Computed values

compound  symmetry  system  theory  formation energy from the elements [eV/atom]
monoclinic CuCdGaS3  Cm  57% unlike-species pairs, P1 ordering  HSE06  -0.71
orthorhombic VClBr3  Pmn21  -  rev-vdW-DF2  -1.10